Task: estimate the RPBE//r2SCAN+rVV10 result for the etch step *Al + *OH + HF(g) → *Al-F + H2O(g) (HF turning OH into H2O) on hydroxylated α-Al2O3(1-102) with 4.1 μ1-OH and 4.1 μ-OH per nm² (lateral cell size: 1.22 nm²) (remark: not checked against measurements).
Answer: reaction energy (from the separated reactants to the separated products) -0.30 eV, reaction energy (from the separated reactants to the separated products, at the best site found) -0.61 eV and reaction energy (from the separated reactants to the adsorbed products, before desorption) -1.35 eV

Q: What does r2SCAN on r2SCAN+rVV10 geometries give for the 6-cation-layer free-standing (10-10) slab of hexagonal wurtzite GaN (P63mc) (2×1 surface cell, no adsorbates) (remark: not checked against measurements)?
A: The surface energy (mean of both faces) is 1.88 J/m², the energy relative to the bulk wurtzite (P63mc) phase is 322.3 meV per cation and the magnitude of the difference between its faces' vacuum levels is 0.00 eV.

Task: estimate the PBE0-D3(BJ)//ωB97X-D3(BJ) result for the product complex of the gas-phase reaction Mo(N(CH3)2)4 + C6H5OH → Mo(OC6H5)(N(CH3)2)3 + HN(CH3)2 (singlet; second reactant: a molecular model of a phenolic hydroxyl; surface modeled: an oxidised carbon mask, or a resist) (remark: not checked against measurements).
Answer: enthalpy at 298 K relative to the separated reactants -62.7 kJ/mol

Task: estimate the PBEsol + harmonic transition-state theory on rescaled RPBE geometries and vibrations result for I migration by the interstitial mechanism in Ni (space group Fm-3m) (ferromagnetic, at rest I takes a site of Ni and pushes that atom out, under 1 bar of I2, as if the solution stayed dilute and no compound formed) (remark: not checked against measurements; the lowest interstitial has a host atom off its site, which may take a high barrier to reach; in the undisturbed crystal it would dissolve less, bind to vacancies more strongly and perhaps move faster; the small cell strains the interstitial, raising its energy; the small cell strains the saddle, raising its energy).
Answer: log10 of the permeability in atoms/(m s) (100 °C) -83.8, log10 of the permeability in atoms/(m s) (400 °C) -38.5 and log10 of the permeability in atoms/(m s) (800 °C) -17.4

Q: What does LAK on r2SCAN geometries give for a Zn atom (neighbours O at 1.93, 1.99, 2.03 and 2.05 Å; nearest metal Zn at 2.79 Å; 2.67 Å from the defect) at an O vacancy holding one H (charge 0; as H on metal; the missing O was bonded to 1 Ga and 2 Zn; nearest metals Zn at 1.8 Å, Zn at 2.1 Å, Zn at 2.7 Å, Ga at 2.7 Å and Zn at 2.8 Å) in a-GaZnO (Ga:Zn = 1:5) (remark: not checked against measurements; a learned potential made the glass; the isotropic part lacks core polarization; this form is never the stable one in HSE06)?
A: The isotropic ⁶⁷Zn hyperfine coupling is 14.0 MHz, the principal ⁶⁷Zn hyperfine value (smallest in size) is 12.9 MHz, the principal ⁶⁷Zn hyperfine value (middle in size) is 14.0 MHz and the principal ⁶⁷Zn hyperfine value (largest in size) is 15.2 MHz.

Q: What does HSE06 hybrid DFT give for a Mo_Si center in 4H-carborundum (space group P63mc) (4H polytype, charge +1, spin 1/2, on the quasi-cubic site of Si, about Cs symmetry, nucleus: C with 4 Si at 1.87 to 1.89 Å, 4.37 Å from the atom with the most spin, mean of 2 alike)?
A: The isotropic ¹³C hyperfine coupling a is 2.23 MHz, the axial ¹³C hyperfine coupling b (A∥ = a + 2b) is 0.38 MHz, the net spin on the atom (in its Voronoi cell) is 0.002 electrons and the net p spin on the atom (in its PAW sphere) is 0.001 electrons.

Q: What does rev-vdW-DF2 give for the dissociation of cyclo[CH2CH2CHCHCH]* into CpH* and H* on the Rh(100) surface?
A: The C-H distance in the transition state (breaking bond) is 1.40 Å, the magnitude of the transition state's imaginary frequency (rigid slab) is 590 cm-1, the net Bader charge on the adsorbate in the transition state is -0.13 e and the zero-point correction to the forward barrier is -0.13 eV.

Q: What does PBEsol on HSE06 geometries give for a Re_Al center in 2H-aluminium nitride (charge -1, spin 5/2, about C3v symmetry, nucleus: Re with 4 N at 2.09 to 2.15 Å, part of the defect and with the most spin)?
A: The net spin on the atom (in its Voronoi cell) is 3.160 electrons.

Q: What does r2SCAN + T-matrix give for a Zr_C center in cubic diamond (carbon) (charge state q = 0) (remark: not checked against measurements)?
A: The lowest resonant phonon-scattering frequency (sharp or broad, from the scattering phase shifts) is 5.0 THz.

Q: What does transition-state theory with Eckart tunneling on PW6B95-D3(BJ)//ωB97X-D3(BJ) give for gas-phase Si2H6 activation by CoH(PF3)3 through oxidative addition to yield CoH(SiH3)2(PF3)3 (remark: the same calculation in ωB97M-V missed its lab check on rates; overstated, as the saddle lies below the reactants; may be far slower at low pressure)?
A: The log10 of the rate constant in cm³ molecule⁻¹ s⁻¹ (100 °C, high-pressure limit) is -11.9, the log10 of the rate constant in cm³ molecule⁻¹ s⁻¹ (200 °C, high-pressure limit) is -12.6, the log10 of the rate constant in cm³ molecule⁻¹ s⁻¹ (300 °C, high-pressure limit) is -13.1 and the log10 of the rate constant in cm³ molecule⁻¹ s⁻¹ (400 °C, high-pressure limit) is -13.3.

Task: estimate the HSE06 hybrid DFT result for the (N_O + H_i) complex in alpha-quartz germanium oxide (energetically preferred configuration in each charge state) (remark: the supercell may bias an open shell's anisotropy; not checked against measurements).
Answer: change in formation energy at a hydrostatic volume change of -1.5% (charge +1, Fermi level at the valence band top) 5 meV, change in formation energy at a hydrostatic volume change of +1.5% (charge +1, Fermi level at the valence band top) -5 meV, change in formation energy at -2% biaxial strain in the (001) plane (charge +1, Fermi level at the valence band top) 1 meV, change in formation energy at +2% biaxial strain in the (001) plane (charge +1, Fermi level at the valence band top) 16 meV, change in formation energy at -1% strain under uniaxial stress along [100] in the most favourable orientation (charge +1, Fermi level at the valence band top) -14 meV and change in formation energy at +1% strain under uniaxial stress along [100] in the most favourable orientation (charge +1, Fermi level at the valence band top) -12 meV

Q: What does HSE06 ΔSCF on r2SCAN+rVV10 geometries give for an I atom (bonded to Hf) of intact adsorbed HfI4 on bare monoclinic ZrO2(-111) (coverage 0.75 per nm²) (remark: its lab check passed, but had no case like this)?
A: The core-level I 3d5/2 binding energy (from the vacuum level of the adsorbate-free surface, calibrated to one measured line) is 623.94 eV.

Q: What does HSE06 hybrid DFT give for O-site C with added H close to the a-HfO2/a-In3GaZn2O8 interface (0.5 Å into the a-In3GaZn2O8 from interface 1) (remark: one site in one model)?
A: The net spin moment (charge state +1) is 0.00 μB.

Q: What does PBEsol ΔSCF on r2SCAN+rVV10 geometries give for a C atom (in CHO2; bonded to H and 2 O) of reacted HCOOH (split into CHO2 (on Sn) and H (on O)) on clean rutile-SnO2(110) slab (coverage = 0.78/nm2) (remark: not checked against measurements; other products may be lower; less sure, as electrons probably drifted into a level that the hole pulls down)?
A: The core-level C 1s binding-energy shift (relative to C bonded to H and 2 O in gaseous HCOOH) is -0.67 eV.

Task: estimate the r2SCAN-D4/SMD//B3LYP-D4 result for aqueous Ti-O scission with H3PO4 as the etching species (Ti(OH)3-OTi(OH)3 cluster for TiO2) (2 additional explicit H₂O, etchant at 1 mol L⁻¹, path starting with binding of the new group at the metal center) (remark: this method missed its lab check; includes the metal's uptake of water; the metal may hold too few waters; forms with a further bridge, which can be much lower, were left out).
Answer: Gibbs energy of the reactant complex relative to the separated reactants (25 °C) -26.9 kJ/mol, Gibbs energy of the first transition state relative to the separated reactants (Ti-O forms, 25 °C) -25.1 kJ/mol, Gibbs energy of the intermediate relative to the separated reactants (with the bond whole and a new group other than water on the metal, 25 °C) -46.1 kJ/mol, Gibbs energy of the second transition state relative to the separated reactants (Ti-O breaks, 25 °C) 7.0 kJ/mol and Gibbs energy of the product complex relative to the separated reactants (25 °C) -19.2 kJ/mol

Q: What does r2SCAN meta-GGA give for the (Ag_Zn + H_i) complex in zincite (zinc monoxide) (energetically preferred configuration in each charge state) (remark: not checked against measurements)?
A: The lowest principal value of the elastic dipole (positive if it expands the crystal) (charge +1, Fermi level at the valence band top) is 8.5 eV, the middle principal value of the elastic dipole (positive if it expands the crystal) (charge +1, Fermi level at the valence band top) is 13.4 eV and the highest principal value of the elastic dipole (positive if it expands the crystal) (charge +1, Fermi level at the valence band top) is 15.5 eV.

Task: estimate the r2SCAN meta-GGA result for an O atom (bonded to 1 In and 3 Ga; 2.87 Å from the defect) at an O vacancy holding one H (charge -1; as H on metal; the missing O was bonded to 3 Ga and 1 Zn; nearest metals Ga at 1.5 Å, Ga at 1.8 Å, Zn at 2.2 Å, Ga at 2.4 Å and Zn at 3.4 Å) in amorphous InGaZnO_x (In/Ga/Zn molar ratio 1/4/1) (remark: such values missed their lab check; a learned potential made the glass; it may ionize in a larger cell; metals trap two of the electrons, and in HSE06 such forms are almost never as stable as charge +1).
Answer: quadrupole coupling C_Q of ¹⁷O 2.91 MHz and field-gradient asymmetry η 0.76

Q: What does r2SCAN+rVV10 give for a lone Ru adatom on the Ti-alloyed Cu(111) surface, with Ti in 25% of top-layer sites (remark: this method missed its lab check on metal adatoms; the added element's arrangement is assumed)?
A: The adsorption energy from the free atom (negative if bound) is -5.020 eV.

Q: What does r2SCAN+rVV10 give for a bilayer of GaSe-type GaInSe2 (Se-In-Ga-Se from the bottom) on GaSe-type GaInSe2 (Se-Ga-In-Se from the bottom) in AbbA BccB stacking (sites lettered from the bottom, anions in capitals) (remark: not checked against measurements)?
A: The interlayer spacing between the facing atomic planes is 3.196 Å, the electrostatic potential step (vacuum above minus below) is -5.4 mV, the interlayer shear mode of rigid layers is 12.1 cm-1, the interlayer breathing mode of rigid layers is 23.3 cm-1, the mean electrostatic potential at the upper layer's atoms minus the lower's is -6.0 mV and the electron transfer from the lower layer to the upper is 0.31 ×10¹² cm⁻².

Task: estimate the r2SCAN with HSE06 band edges result for Pd on In's site in InAlP2 (space group P-4m2).
Answer: zero phonon line (electron capture at charge 0) 1.29 eV, relaxation energy (electron capture at charge 0) 0.19 eV, mean phonon energy (electron capture at charge 0) 36 meV, lower bound on the Huang Rhys factor (electron capture at charge 0) 5.4, classical barrier to nonradiative capture (electron capture at charge 0) 1.55 eV and emission width at 300 K (electron capture at charge 0) 0.25 eV

Task: estimate the r2SCAN+rVV10 result for the reaction Si-N + H2S → Si-SH + H-N of one molecule with one Si-N bond in non-crystalline SiOCN with 11 atom % H (represented by Si40O40N18C10H14) (one 1.72 Å Si-N bond singled out for a low TS, attacked Si center bearing 1 O and 3 N, outgoing N attached to 1 H and 2 Si with its other bonds 116° and 116° from the one that breaks) (remark: this method missed its lab check on reaction energies; the glass is a bond-switching model; the attacked bond doesn't fully break).
Answer: free energy of reaction (each gas at 1 bar, 25 °C) 0.60 eV, free energy of reaction (each gas at 1 bar, 400 °C) 1.21 eV and free energy of reaction (each gas at 1 bar, 900 °C) 1.99 eV

Q: What does r2SCAN ΔSCF on r2SCAN+rVV10 geometries give for a C atom (in C5H12AlO; bonded to 2 H and Al, and to 3 Ta of the surface) of reacted AlMe2(OiPr) (split into C5H12AlO (on Ta) and H (on Ta)) on bare Ta(110) (coverage 0.81 per nm²) (remark: its lab check passed, but had no case like this; other products may be lower)?
A: The core-level C 1s binding energy (from the Fermi level, calibrated to one measured line) is 283.33 eV.

Task: estimate the HSE06 at r2SCAN's lattice result for the (Y_La + H_i) complex in A-type lanthanum(III) oxide (charge -1, Cs symmetry, local vibrational mode: the 2nd highest of 4).
Answer: harmonic wavenumber (70-site cell, one k-point) 982 cm-1

Task: estimate the r2SCAN meta-GGA result for the recoil ejection of OH from the surface of hydroxylated monoclinic HfO2(-111), with 2.3 terminal OH, 2.3 bridging OH and 2.3 H2O per nm² (kick along the outward normal to the group OH as a whole, which has 1 O-Hf bond to the surface and whose O lies 0.56 Å below the highest atom, 1.31 nm² cell at 0 K) (remark: not checked against measurements).
Answer: frozen-atom removal energy (to take neutral OH far away with every atom frozen) 6.04 eV